Computed values

With ωB97M-V//r²SCAN+rVV10, we obtain for the reaction Si-H* + GaMe3 → Si-GaMe2* + CH4 (ligand exchange on a hydrogen-ended surface) on H-terminated Si(100)-(2×1) with one H per dimer atom (1.18 nm² surface cell) (remark: not checked against measurements) an activation energy with respect to the adsorbed reactant of 1.37 eV, an ETS − E(separated reactants) of 0.89 eV, an activation energy of the reverse reaction starting from the adsorbed products of 1.96 eV and an overall activation energy, largest rise from any state to a later one, with desorption included of 1.37 eV.

With rev-vdW-DF2//r²SCAN+rVV10, we obtain for the etch step (*C)3SiH + NF2(g) → (*C)3Si• + NHF2(g) (NF2• taking H) on 4H-SiC(0001):H (1 H per top Si) (0.98 nm² surface cell) (remark: r2SCAN+rVV10 missed its lab check on barriers; on the hexagonally stacked one of this polytype's two terraces; semilocal DFT tends to lower or remove radicals' barriers) a reaction barrier measured from the adsorbed initial state of 0.56 eV, an energy of the transition state with respect to the infinitely separated reactants of 0.46 eV, a reverse barrier height measured from the adsorbed product state of 0.11 eV and an overall activation energy (maximum energy rise from any state to any later state, desorption included) of 0.69 eV.

Calculations on the reaction PH3(g) + H* → PH2* + H2(g) (exchange with a surface group; the two bonds swap partners) at a surface Si atom on H-covered Si(001)-2×1, with one Ge atom just under the site (2.36 nm² cell) with r²SCAN+rVV10 (remark: not checked against measurements) yield an activation energy with respect to the adsorbed reactant of 2.09 eV, an ETS − E(separated reactants) of 1.89 eV, an activation energy of the reverse reaction starting from the adsorbed products of 2.19 eV and an overall activation energy, largest rise from any state to a later one, with desorption included of 2.09 eV.

With r²SCAN+rVV10, we obtain for the reaction O-H* + MoOF4 → O-MoOF3* + HF on amorphous SiO2 with 4.1 OH per nm² (1.45 nm² cell) (remark: this method missed its lab check on barriers; one patch of a glass that a learned potential made; the slab has a lower form) an energy barrier with respect to the adsorbed state of 0.47 eV and an energy of the transition state with respect to the separated reactants of -0.59 eV.